With TASK, we obtain for O vacancy with 2 added H atoms near the amorphous ZrO2/amorphous SiO2 interface (0.3 Å from interface 1 on the amorphous ZrO2 side) (remark: one site in one model; the same calculation in HSE06 missed its lab check) a +2/0 CTL referenced to the VBM of amorphous ZrO2 of 2.62 eV.